| Crystal | Case | Method | Remark | Ta 4f7/2 binding energy shift relative to the substrate peak [eV] |
|---|---|---|---|---|
| clean (100) facet of the cubic polymorph of TaN (distorted structure) | surface Ta atom (bonded to 5 N, and to N of the adsorbate; 0.6 Å below the adsorbate-free surface's top heavy atom) beside intact adsorbed NH3, coverage 0.65 × 10¹⁴ cm⁻² | RPBE ΔSCF on r²SCAN+rVV10 geometries | its lab check passed, but had no case like this; the thin slab distorts; the surface is metastable, as it has a lower form; the slab is probably too thin, so it may be 0.4 eV off | -0.17 |